When the neutral point defect Ga_Sc in trigonal Ga2 La1 Ni2 Sc1 (#164) (24-atom supercell, referenced to the pure elements) is calculated with r²SCAN+rVV10+SOC, the formation energy is 0.99 eV.